Relaxed structures from a DFT study of Li on Mg's site next to Li on Mg's site in MgO (Fm-3m)

They can include metastable forms and reference structures, such as a clean host or a free molecule. Learned potentials proposed many of the starting structures, and made any amorphous part.

A periodic cell (Li2Mg78O80, net moment 2 μB), relaxed in HSE06:
160
Lattice="4.2019 8.4039 -8.4039 8.4039 8.4039 4.2019 8.4039 -8.4039 4.2019" pbc="T T T"
Mg 4.184 6.321 -6.292
O 6.303 6.308 -6.308
Mg 8.412 6.312 -6.298
Mg 6.285 8.41 -6.326
O 8.403 12.605 -6.302
O 8.454 2.052 -4.205
Mg 10.573 2.186 -4.203
Mg 4.195 4.201 -4.203
O 6.315 4.19 -4.207
Mg 8.409 4.217 -4.205
O 10.502 4.225 -4.205
O 4.206 6.298 -4.198
Mg 6.301 6.309 -4.204
O 8.401 6.304 -4.204
Mg 10.507 6.311 -4.202
O 6.296 8.403 -4.204
Mg 8.394 8.405 -4.206
O 10.502 8.4 -4.201
Mg 12.602 8.397 -4.202
O 8.39 10.495 -4.201
Mg 10.483 10.487 -4.201
O 12.608 10.483 -4.199
O 10.49 12.542 -4.2
Mg 12.537 12.522 -4.2
Mg 6.297 -0.004 -2.097
O 8.406 -0.006 -2.111
Mg 10.525 -0.019 -2.091
O 12.594 -0.011 -2.101
O 2.102 2.105 -2.103
Mg 4.2 2.102 -2.1
O 6.314 2.099 -2.111
Mg 8.418 2.088 -2.103
O 10.511 2.102 -2.109
Mg 12.609 2.086 -2.125
O 14.706 2.103 -2.102
O 4.207 4.202 -2.105
Mg 6.305 4.199 -2.102
O 8.407 4.195 -2.111
Mg 10.509 4.211 -2.094
O 12.602 4.21 -2.097
Mg 14.706 4.202 -2.1
O 6.304 6.301 -2.104
Mg 8.402 6.305 -2.102
O 10.501 6.306 -2.099
Mg 12.603 6.303 -2.099
O 14.699 6.303 -2.103
Mg 16.824 6.297 -2.077
O 8.399 8.403 -2.101
Mg 10.499 8.403 -2.098
O 12.602 8.402 -2.098
Mg 14.697 8.395 -2.106
O 16.807 8.4 -2.095
Mg 8.402 10.505 -2.101
O 10.502 10.496 -2.095
Mg 12.595 10.495 -2.092
O 14.709 10.507 -2.1
Mg 10.499 12.62 -2.123
O 12.601 12.604 -2.106
Mg 14.695 12.616 -2.101
O 16.804 12.604 -2.101
Mg 6.314 -2.099 -0.007
O 8.408 -2.1 -0.006
Mg 10.504 -2.103 0.002
O 2.162 0.015 0
Mg 4.218 0.021 0.001
O 6.31 0.003 -0.004
Mg 8.407 -0.005 -0.005
O 10.504 0.003 0.005
Mg 12.605 0.002 0.002
Li 0.181 0.184 -0.001
Mg 2.099 2.102 0
O 4.215 2.113 -0.003
Mg 6.308 2.108 0.001
O 8.409 2.1 -0.004
Mg 10.508 2.102 0
O 12.599 2.099 0
Mg 14.701 2.099 -0.004
Mg 4.206 4.205 0.004
O 6.308 4.205 0
Mg 8.399 4.202 0.001
O 10.498 4.204 0.004
Mg 12.6 4.196 -0.001
O 14.692 4.191 0.003
Mg 16.808 4.202 0
Li 18.726 6.119 0
Mg 6.302 6.302 -0.002
O 8.403 6.301 -0.005
Mg 10.5 6.309 0.005
O 12.597 6.3 0.004
Mg 14.689 6.283 -0.001
O 16.745 6.288 0
Mg 16.725 8.336 -0.001
Mg 8.403 8.407 -0.001
O 10.5 8.403 0.006
Mg 12.594 8.402 0.007
O 14.686 8.406 -0.003
O 18.814 8.5 -0.001
Mg 10.498 10.506 0.001
O 12.604 10.506 -0.001
Mg 14.692 10.499 -0.001
O 10.506 12.608 -0.003
Mg 6.312 -4.192 2.092
O 8.406 -4.192 2.095
Mg 10.505 -4.202 2.101
O 6.306 -2.098 2.098
Mg 8.408 -2.1 2.098
O 10.509 -2.099 2.101
Mg 12.607 -2.103 2.102
O 4.208 0 2.104
Mg 6.304 0.001 2.099
O 8.406 -0.002 2.1
Mg 10.505 -0.002 2.102
O 12.603 0.002 2.104
Mg 14.704 0.003 2.1
Mg 4.202 2.102 2.1
O 6.306 2.094 2.097
Mg 8.399 2.093 2.094
O 10.5 2.108 2.111
Mg 12.602 2.104 2.103
O 14.7 2.102 2.105
Mg 6.298 4.217 2.125
O 8.397 4.202 2.11
Mg 10.489 4.215 2.103
O 12.594 4.204 2.111
Mg 14.707 4.202 2.1
O 16.805 4.199 2.103
O 6.313 6.315 2.1
Mg 8.382 6.323 2.092
O 10.501 6.31 2.111
Mg 12.61 6.307 2.097
O 14.7 6.301 2.104
Mg 16.825 6.297 2.076
O 18.921 6.314 2.101
O 8.39 8.394 2.1
Mg 10.486 8.41 2.126
O 12.611 8.406 2.099
O 8.417 -6.238 4.2
Mg 8.424 -4.183 4.202
O 10.517 -4.191 4.201
O 8.405 -2.096 4.201
Mg 10.513 -2.101 4.206
O 12.611 -2.099 4.204
O 10.506 -0.001 4.204
Mg 12.606 -0.005 4.205
O 14.701 0.005 4.198
Mg 10.498 2.087 4.205
O 12.593 2.113 4.207
Mg 14.713 2.102 4.204
O 16.806 2.1 4.205
Mg 12.619 4.208 4.204
O 14.707 4.201 4.203
Mg 16.813 4.201 4.201
O 10.453 4.252 4.205
O 8.497 6.208 4.203
O 12.625 6.301 4.205
Mg 10.586 6.372 4.204
Mg 14.724 -0.017 6.292
Mg 12.616 2.091 6.303
O 14.71 2.104 6.308
Mg 16.812 2.087 6.325

A periodic cell (Li2Mg78O80, charge -1, net moment 1 μB), relaxed in HSE06:
160
Lattice="4.2019 8.4039 -8.4039 8.4039 8.4039 4.2019 8.4039 -8.4039 4.2019" pbc="T T T"
Mg 4.164 6.34 -6.366
O 8.408 4.195 -6.294
O 6.306 6.302 -6.298
Mg 6.275 8.403 -6.328
O 8.41 8.405 -6.298
O 8.455 2.049 -4.202
Mg 10.579 2.175 -4.202
O 2.1 4.199 -4.199
Mg 4.196 4.209 -4.212
O 6.318 4.187 -4.204
Mg 8.41 4.214 -4.204
O 10.502 4.223 -4.202
O 4.206 6.298 -4.193
Mg 6.293 6.307 -4.213
O 8.403 6.304 -4.202
Mg 10.504 6.311 -4.203
O 6.303 8.405 -4.199
Mg 8.396 8.408 -4.207
O 10.505 8.403 -4.201
O 8.396 10.5 -4.202
Mg 10.501 10.506 -4.202
O 10.498 12.548 -4.201
Mg 12.577 12.63 -4.2
O 8.404 -0.004 -2.107
Mg 10.53 -0.025 -2.083
O 12.595 0.006 -2.06
O 2.102 2.103 -2.102
Mg 4.196 2.099 -2.098
O 6.312 2.096 -2.11
Mg 8.419 2.087 -2.101
O 10.508 2.101 -2.107
Mg 12.61 2.072 -2.13
O 14.708 2.103 -2.101
O 4.206 4.199 -2.105
Mg 6.305 4.198 -2.102
O 8.408 4.194 -2.111
Mg 10.51 4.209 -2.092
O 12.603 4.21 -2.096
Mg 14.708 4.201 -2.1
O 6.305 6.299 -2.106
Mg 8.402 6.305 -2.101
O 10.503 6.305 -2.101
Mg 12.603 6.303 -2.098
O 14.698 6.305 -2.106
Mg 16.838 6.298 -2.071
Mg 6.302 8.406 -2.104
O 8.403 8.404 -2.104
Mg 10.501 8.407 -2.098
O 12.603 8.404 -2.101
Mg 14.7 8.398 -2.106
O 16.808 8.4 -2.095
Mg 8.406 10.51 -2.104
O 10.503 10.499 -2.095
Mg 12.598 10.51 -2.103
O 14.714 10.5 -2.092
Mg 10.506 12.632 -2.126
O 12.606 12.601 -2.096
Mg 14.698 12.613 -2.108
Mg 6.305 -2.102 -0.006
O 8.398 -2.1 0.004
Mg 10.508 -2.104 -0.002
Li 0.143 -0.019 0.002
O 2.157 0.007 0.001
Mg 4.199 0.003 0.002
O 6.305 0.001 -0.002
Mg 8.405 -0.005 -0.001
O 10.497 0.006 0.015
Mg 12.607 -0.002 -0.002
Mg 2.079 2.081 0.001
O 4.21 2.108 -0.002
Mg 6.305 2.106 0.003
O 8.407 2.099 -0.003
Mg 10.509 2.101 0.002
O 12.602 2.105 0.005
Mg 14.704 2.102 -0.005
Mg 4.204 4.202 0.004
O 6.306 4.198 -0.007
Mg 8.4 4.21 0.01
O 10.501 4.201 0.001
Mg 12.601 4.195 -0.001
O 14.696 4.193 0.001
Mg 16.828 4.223 0
Li 18.928 6.158 0.002
Mg 6.306 6.3 0.001
O 8.404 6.3 -0.012
Mg 10.491 6.307 0.014
O 12.598 6.301 0.002
Mg 14.69 6.284 0.001
O 16.74 6.294 0
Mg 16.734 8.329 0
Mg 8.404 8.402 0.002
O 10.505 8.405 -0.001
Mg 12.592 8.403 0.006
O 14.686 8.406 -0.001
O 18.824 8.488 0
Mg 10.498 10.507 0.001
O 12.604 10.506 0
Mg 14.693 10.497 -0.001
Mg 6.31 -4.195 2.093
O 8.403 -4.193 2.097
Mg 10.504 -4.206 2.102
Mg 4.196 -2.094 2.096
O 6.302 -2.098 2.101
Mg 8.406 -2.099 2.098
O 10.505 -2.099 2.103
Mg 12.607 -2.103 2.099
Mg 6.301 0.003 2.1
O 8.403 0.001 2.103
Mg 10.505 0.002 2.102
O 12.604 0.001 2.102
Mg 4.202 2.103 2.101
O 6.305 2.095 2.096
Mg 8.4 2.107 2.105
O 10.504 2.103 2.105
Mg 12.605 2.104 2.102
O 14.704 2.103 2.101
O 4.201 4.2 2.1
Mg 6.305 4.228 2.128
O 8.401 4.199 2.1
Mg 10.492 4.213 2.111
O 12.602 4.202 2.104
Mg 14.708 4.204 2.099
O 16.805 4.201 2.103
O 6.296 6.313 2.06
O 10.504 6.305 2.101
Mg 12.596 6.305 2.108
O 14.697 6.302 2.106
Mg 16.837 6.298 2.072
O 18.902 6.313 2.142
O 8.392 8.41 2.061
Mg 10.475 8.402 2.129
O 12.609 8.405 2.098
Mg 14.699 8.397 2.107
Mg 8.365 6.34 2.167
O 8.412 -6.235 4.202
Mg 8.423 -4.187 4.202
O 10.515 -4.193 4.201
O 8.404 -2.095 4.201
Mg 10.514 -2.101 4.206
O 12.604 -2.1 4.196
Mg 8.403 0.003 4.202
O 10.507 0.002 4.204
Mg 12.609 -0.006 4.203
O 14.7 0.007 4.187
O 8.41 2.094 4.205
Mg 10.502 2.107 4.205
O 12.607 2.099 4.206
Mg 14.714 2.101 4.202
O 16.806 2.106 4.198
O 10.508 4.197 4.207
Mg 12.601 4.205 4.204
O 14.705 4.2 4.204
Mg 16.813 4.202 4.201
O 8.423 6.282 4.204
Mg 10.479 6.331 4.204
O 12.611 6.297 4.206
Mg 14.732 -0.025 6.285
Mg 12.619 2.088 6.304
O 14.71 2.101 6.309
Mg 16.812 2.072 6.332

A periodic cell (Li2Mg78O80, charge -2), relaxed in HSE06:
160
Lattice="4.2019 8.4039 -8.4039 8.4039 8.4039 4.2019 8.4039 -8.4039 4.2019" pbc="T T T"
Mg 4.167 6.337 -6.373
O 6.311 6.302 -6.296
Mg 6.265 8.4 -6.341
O 8.412 8.403 -6.296
O 8.39 2.115 -4.203
Mg 10.537 2.069 -4.202
O 2.1 4.196 -4.195
Mg 4.195 4.211 -4.212
O 6.301 4.203 -4.202
Mg 8.405 4.197 -4.205
O 10.498 4.214 -4.202
O 4.206 6.298 -4.187
Mg 6.29 6.307 -4.213
O 8.403 6.303 -4.201
Mg 10.502 6.302 -4.203
O 6.306 8.404 -4.196
Mg 8.394 8.405 -4.208
O 10.505 8.401 -4.201
O 8.396 10.498 -4.202
Mg 10.502 10.506 -4.203
O 10.5 12.535 -4.202
Mg 12.573 12.638 -4.202
Mg 10.538 -0.034 -2.172
O 8.395 0.002 -2.095
O 2.102 2.102 -2.102
Mg 4.196 2.098 -2.096
O 6.302 2.102 -2.101
Mg 8.413 2.092 -2.11
O 10.503 2.11 -2.094
Mg 12.601 2.064 -2.138
O 14.708 2.103 -2.101
O 4.202 4.2 -2.101
Mg 6.302 4.201 -2.101
O 8.403 4.202 -2.102
Mg 10.507 4.196 -2.103
O 12.604 4.211 -2.095
Mg 14.707 4.201 -2.101
O 6.304 6.302 -2.103
Mg 8.402 6.302 -2.1
O 10.506 6.304 -2.103
Mg 12.605 6.302 -2.098
O 14.698 6.304 -2.108
Mg 16.845 6.307 -2.063
O 8.405 8.403 -2.104
Mg 10.503 8.405 -2.097
O 12.605 8.403 -2.102
Mg 14.712 8.401 -2.096
Mg 8.407 10.511 -2.105
O 10.504 10.496 -2.096
Mg 12.601 10.511 -2.103
O 14.705 10.504 -2.101
Mg 16.816 10.496 -2.092
Mg 10.509 12.643 -2.138
O 12.607 12.597 -2.094
Mg 14.697 12.615 -2.11
O 12.607 0.002 -2.045
Mg 6.308 -2.103 -0.007
O 8.397 -2.101 0.005
Mg 10.509 -2.097 -0.008
O 2.171 0.004 0
Mg 4.202 0.002 0
O 6.305 0 0
Mg 8.414 -0.003 -0.012
O 10.498 0.006 0.015
Mg 12.6 -0.004 -0.009
Mg 2.065 2.065 0.001
O 4.209 2.109 0
Mg 6.304 2.108 0.003
O 8.404 2.101 -0.001
Mg 10.508 2.093 -0.009
O 12.605 2.106 0.006
Mg 14.705 2.101 -0.007
Mg 4.203 4.202 0.007
O 6.303 4.198 -0.007
Mg 8.4 4.21 0.009
O 10.504 4.202 0.001
Mg 12.603 4.196 -0.004
O 14.698 4.195 -0.001
Mg 16.843 4.238 -0.002
Mg 6.308 6.307 0.008
O 8.41 6.298 -0.015
Mg 10.494 6.307 0.012
O 12.603 6.303 0
Mg 14.705 6.301 0
O 16.737 6.299 -0.001
Li 18.97 6.364 0
Li 20.948 8.343 0
Mg 8.399 8.4 0.008
O 10.511 8.404 -0.005
Mg 12.6 8.406 0.007
O 14.696 8.411 -0.002
Mg 16.839 8.372 -0.001
O 18.857 8.455 0
Mg 10.498 10.506 0.001
O 12.605 10.507 0.001
Mg 14.709 10.503 -0.001
O 6.301 6.301 2.045
O 8.405 8.406 2.044
O 4.203 -4.201 2.101
Mg 6.307 -4.208 2.102
O 8.403 -4.193 2.095
Mg 10.501 -4.208 2.105
Mg 4.195 -2.097 2.095
O 6.302 -2.1 2.101
Mg 8.405 -2.102 2.097
O 10.503 -2.1 2.104
Mg 12.606 -2.102 2.101
Mg 6.302 0.001 2.098
O 8.402 -0.001 2.103
Mg 10.506 0.002 2.1
O 12.604 0.002 2.103
Mg 14.706 0.002 2.1
Mg 4.2 2.103 2.1
O 6.304 2.092 2.095
Mg 8.4 2.107 2.102
O 10.504 2.101 2.102
Mg 12.606 2.103 2.101
O 14.706 2.103 2.1
O 4.2 4.201 2.1
Mg 6.307 4.239 2.138
O 8.405 4.193 2.094
Mg 10.495 4.211 2.11
O 12.605 4.201 2.101
Mg 14.712 4.206 2.096
O 16.806 4.201 2.101
O 10.513 6.301 2.095
Mg 12.6 6.307 2.106
O 14.698 6.302 2.106
Mg 16.845 6.308 2.063
Mg 10.467 8.4 2.139
O 12.613 8.406 2.095
Mg 14.712 8.4 2.096
Mg 8.37 6.337 2.171
O 18.906 6.301 2.157
O 8.407 -6.232 4.202
Mg 8.406 -4.202 4.202
O 10.512 -4.194 4.202
O 8.402 -2.097 4.2
Mg 10.513 -2.102 4.208
O 12.602 -2.101 4.195
Mg 8.406 0.001 4.203
O 10.505 0 4.2
Mg 12.617 -0.004 4.213
O 14.702 0.006 4.186
O 8.41 2.09 4.202
Mg 10.503 2.107 4.204
O 12.607 2.1 4.202
Mg 14.713 2.092 4.211
O 16.808 2.107 4.195
O 10.518 4.189 4.202
Mg 12.602 4.204 4.203
O 14.707 4.201 4.2
Mg 16.813 4.201 4.2
O 8.454 6.252 4.202
Mg 10.472 6.335 4.202
O 12.615 6.296 4.203
O 12.597 0.002 6.295
O 14.705 2.11 6.296
Mg 16.803 2.064 6.339
Mg 14.741 -0.034 6.373

A periodic cell (Li2Mg78O80, net moment 2 μB), relaxed in DD-r2SCAN (33.3% exact exchange):
160
Lattice="4.1658 8.3316 -8.3316 8.3316 8.3316 4.1658 8.3316 -8.3316 4.1658" pbc="T T T"
O 6.245 6.253 -6.257
Mg 6.23 8.337 -6.27
Mg 4.146 6.267 -6.22
Mg 8.34 6.256 -6.242
O 8.331 12.496 -6.247
O 8.381 2.034 -4.169
Mg 10.478 2.179 -4.167
O 2.084 4.167 -4.168
Mg 4.16 4.163 -4.165
O 6.257 4.157 -4.171
Mg 8.334 4.173 -4.168
O 10.412 4.19 -4.168
O 4.169 6.244 -4.158
O 8.328 6.249 -4.167
Mg 6.248 6.253 -4.167
Mg 10.416 6.256 -4.165
O 6.243 8.329 -4.168
Mg 8.322 8.332 -4.169
O 10.411 8.327 -4.165
Mg 12.495 8.324 -4.165
O 8.319 10.404 -4.165
Mg 10.393 10.395 -4.165
O 12.499 10.39 -4.162
O 10.402 12.434 -4.164
Mg 12.432 12.401 -4.164
Mg 6.243 -0.004 -2.078
O 8.337 -0.006 -2.095
Mg 10.435 -0.02 -2.056
O 12.485 -0.012 -2.082
O 2.084 2.086 -2.084
Mg 4.164 2.083 -2.082
O 6.258 2.081 -2.092
Mg 8.345 2.071 -2.089
O 10.42 2.08 -2.093
Mg 12.501 2.066 -2.105
O 14.58 2.084 -2.084
O 4.17 4.165 -2.085
Mg 6.251 4.163 -2.084
O 8.335 4.159 -2.092
Mg 10.418 4.175 -2.075
O 12.493 4.173 -2.078
Mg 14.579 4.165 -2.082
O 6.25 6.247 -2.085
Mg 8.33 6.25 -2.084
Mg 12.495 6.248 -2.08
O 14.573 6.249 -2.085
Mg 16.681 6.243 -2.06
O 10.412 6.251 -2.081
O 8.328 8.33 -2.083
Mg 10.409 8.331 -2.08
O 12.493 8.329 -2.08
Mg 14.57 8.324 -2.089
O 16.665 8.327 -2.074
Mg 8.33 10.415 -2.083
O 10.412 10.406 -2.077
Mg 12.488 10.404 -2.073
O 14.582 10.416 -2.082
Mg 10.409 12.513 -2.103
O 12.492 12.499 -2.091
Mg 14.569 12.507 -2.086
O 16.661 12.496 -2.083
Mg 6.26 -2.082 -0.006
O 8.334 -2.082 -0.005
Mg 10.412 -2.087 0.002
O 2.144 0.013 0.001
Mg 4.183 0.021 0.002
O 6.256 0.003 -0.003
Mg 8.333 -0.005 -0.003
O 10.413 0.003 0.008
Mg 12.499 0.003 0.003
Li 0.195 0.198 0
Mg 2.084 2.085 0
O 4.178 2.094 -0.002
Mg 6.254 2.09 0.001
O 8.337 2.081 -0.004
Mg 10.417 2.085 0.001
O 12.491 2.081 0.001
Mg 14.575 2.081 -0.003
Mg 4.17 4.168 0.004
O 6.254 4.168 0
Mg 8.328 4.164 0
O 10.408 4.167 0.005
Mg 12.491 4.159 0
O 14.566 4.155 0.003
Mg 16.661 4.164 0.001
Li 18.55 6.05 0
Mg 6.246 6.246 -0.002
O 8.332 6.246 -0.007
O 12.488 6.246 0.004
Mg 14.562 6.228 -0.001
O 16.601 6.235 0
Mg 10.412 6.253 0.004
Mg 8.333 8.336 -0.001
O 10.41 8.331 0.006
Mg 12.485 8.331 0.007
O 14.557 8.333 -0.002
Mg 16.569 8.267 -0.001
O 18.665 8.414 0
Mg 10.409 10.416 0.002
O 12.496 10.416 0
Mg 14.572 10.412 -0.001
Mg 6.257 -4.156 2.074
O 8.333 -4.157 2.078
Mg 10.415 -4.166 2.084
O 6.252 -2.08 2.081
Mg 8.335 -2.082 2.081
O 10.417 -2.081 2.084
Mg 12.498 -2.085 2.085
O 4.172 -0.001 2.086
Mg 6.25 0 2.081
O 8.333 -0.002 2.082
Mg 10.415 -0.001 2.085
O 12.495 0.002 2.086
Mg 14.578 0.002 2.082
Mg 4.166 2.083 2.083
O 6.252 2.076 2.079
Mg 8.327 2.074 2.076
O 10.41 2.09 2.093
Mg 12.494 2.086 2.085
O 14.574 2.084 2.086
Mg 6.244 4.183 2.106
O 8.324 4.169 2.095
Mg 10.4 4.178 2.09
O 12.486 4.168 2.093
Mg 14.58 4.166 2.083
O 16.66 4.163 2.085
O 14.575 6.248 2.085
Mg 16.682 6.243 2.06
O 6.26 6.261 2.083
Mg 8.309 6.269 2.057
O 10.407 6.255 2.096
Mg 12.502 6.252 2.079
O 18.759 6.26 2.083
O 8.317 8.321 2.083
Mg 10.394 8.337 2.107
O 12.501 8.333 2.082
O 8.343 -6.185 4.165
O 10.426 -4.156 4.166
Mg 8.352 -4.146 4.166
O 8.334 -2.078 4.166
Mg 10.423 -2.083 4.17
O 12.502 -2.081 4.169
O 10.416 0 4.168
Mg 12.497 -0.004 4.168
O 14.576 0.004 4.159
Mg 10.411 2.075 4.169
O 12.488 2.092 4.172
Mg 14.584 2.085 4.166
O 16.661 2.082 4.169
O 10.364 4.215 4.17
Mg 12.504 4.169 4.168
O 14.58 4.164 4.167
Mg 16.668 4.164 4.165
O 8.411 6.167 4.167
O 12.519 6.247 4.169
Mg 10.507 6.313 4.168
Mg 14.598 -0.018 6.221
Mg 12.507 2.073 6.253
O 14.584 2.082 6.258
Mg 16.667 2.067 6.27

A periodic cell (Li2Mg78O80, charge -1, net moment 1 μB), relaxed in DD-r2SCAN (33.3% exact exchange):
160
Lattice="4.1658 8.3316 -8.3316 8.3316 8.3316 4.1658 8.3316 -8.3316 4.1658" pbc="T T T"
Mg 4.129 6.284 -6.314
Mg 6.221 8.329 -6.273
O 8.336 4.159 -6.24
O 6.252 6.248 -6.243
O 8.337 8.332 -6.243
O 8.383 2.031 -4.166
Mg 10.486 2.17 -4.166
O 2.082 4.163 -4.162
Mg 4.161 4.173 -4.175
O 6.261 4.152 -4.167
Mg 8.335 4.172 -4.168
O 10.413 4.189 -4.166
O 4.169 6.244 -4.156
O 8.331 6.249 -4.166
Mg 6.239 6.252 -4.177
Mg 10.413 6.257 -4.166
O 6.249 8.332 -4.163
Mg 8.324 8.334 -4.171
O 10.414 8.331 -4.164
O 8.324 10.409 -4.165
Mg 10.412 10.415 -4.165
O 10.408 12.439 -4.164
Mg 12.471 12.524 -4.164
Mg 6.24 -0.007 -2.075
O 8.334 -0.004 -2.091
O 2.084 2.084 -2.084
Mg 4.16 2.08 -2.08
O 6.257 2.078 -2.091
Mg 8.345 2.07 -2.086
O 10.418 2.08 -2.091
Mg 12.501 2.053 -2.111
O 14.582 2.085 -2.082
O 4.169 4.163 -2.086
Mg 6.251 4.162 -2.084
O 8.336 4.158 -2.091
Mg 10.419 4.173 -2.073
O 12.494 4.173 -2.078
Mg 14.581 4.164 -2.082
O 6.25 6.245 -2.087
Mg 8.33 6.25 -2.083
Mg 12.494 6.249 -2.079
Mg 16.693 6.243 -2.053
O 10.413 6.251 -2.083
O 14.572 6.25 -2.087
Mg 6.249 8.333 -2.086
O 8.331 8.332 -2.085
Mg 10.411 8.334 -2.08
O 12.495 8.332 -2.083
Mg 14.572 8.326 -2.089
O 16.666 8.328 -2.075
Mg 8.334 10.419 -2.086
O 10.413 10.408 -2.077
Mg 12.491 10.42 -2.084
O 14.587 10.409 -2.074
Mg 10.417 12.523 -2.107
O 12.498 12.492 -2.077
Mg 14.572 12.505 -2.089
Mg 10.439 -0.026 -2.048
O 12.485 0.006 -2.043
Mg 6.251 -2.084 -0.005
O 8.326 -2.082 0.004
Mg 10.418 -2.088 0
Li 0.158 -0.022 0.002
O 2.139 0.007 0.002
Mg 4.164 0.002 0.002
O 6.251 0.001 -0.002
Mg 8.331 -0.005 0
O 10.407 0.006 0.017
Mg 12.5 -0.003 -0.001
Mg 2.063 2.063 0.001
O 4.174 2.089 -0.002
Mg 6.251 2.088 0.003
O 8.335 2.08 -0.003
Mg 10.418 2.084 0.003
O 12.493 2.086 0.005
Mg 14.578 2.083 -0.005
Mg 4.168 4.166 0.004
O 6.251 4.162 -0.006
Mg 8.328 4.173 0.01
O 10.411 4.164 0.001
Mg 12.493 4.159 0
O 14.57 4.157 0.001
Mg 16.683 4.186 0
Li 18.768 6.089 0.002
Mg 6.253 6.244 0
O 8.332 6.246 -0.011
O 12.49 6.246 0.002
Mg 14.562 6.229 0.001
O 16.597 6.242 0.001
Mg 10.401 6.252 0.014
Mg 8.334 8.329 0.001
O 10.415 8.332 -0.001
Mg 12.484 8.331 0.006
O 14.557 8.333 -0.001
Mg 16.576 8.259 0
O 18.667 8.41 0.001
Mg 10.409 10.417 0.001
O 12.497 10.415 0.001
Mg 14.571 10.41 -0.001
O 6.242 6.26 2.044
O 8.318 8.338 2.045
Mg 6.255 -4.158 2.074
O 8.331 -4.158 2.08
Mg 10.414 -4.17 2.084
Mg 4.16 -2.078 2.079
O 6.248 -2.08 2.083
Mg 8.333 -2.081 2.08
O 10.414 -2.082 2.086
Mg 12.498 -2.086 2.082
Mg 6.246 0.003 2.082
O 8.33 0 2.085
Mg 10.414 0.002 2.085
O 12.496 0.001 2.084
Mg 4.166 2.084 2.083
O 6.25 2.077 2.078
Mg 8.328 2.089 2.087
O 10.414 2.084 2.087
Mg 12.496 2.085 2.084
O 14.578 2.085 2.083
O 4.165 4.164 2.082
Mg 6.251 4.192 2.109
O 8.329 4.162 2.081
Mg 10.403 4.176 2.093
O 12.494 4.165 2.086
Mg 14.582 4.168 2.081
O 16.66 4.164 2.085
O 10.415 6.25 2.083
O 14.572 6.248 2.088
Mg 16.693 6.243 2.054
Mg 12.488 6.25 2.09
O 18.739 6.26 2.123
Mg 10.385 8.329 2.111
O 12.5 8.333 2.08
Mg 8.294 6.285 2.151
O 14.574 0.006 4.149
O 8.338 -6.183 4.166
Mg 8.351 -4.15 4.167
O 10.424 -4.157 4.166
O 8.332 -2.077 4.165
Mg 10.424 -2.083 4.17
O 12.496 -2.082 4.161
Mg 8.331 0.003 4.166
O 10.416 0.001 4.168
Mg 12.499 -0.005 4.166
O 8.337 2.076 4.169
Mg 10.412 2.089 4.169
O 12.5 2.08 4.171
Mg 14.587 2.084 4.165
O 16.661 2.087 4.163
O 10.42 4.159 4.17
Mg 12.492 4.168 4.168
O 14.579 4.164 4.167
Mg 16.668 4.165 4.165
O 8.351 6.227 4.168
O 12.503 6.243 4.17
Mg 10.386 6.274 4.168
Mg 14.605 -0.025 6.215
Mg 12.51 2.07 6.253
O 14.583 2.08 6.257
Mg 16.667 2.053 6.277
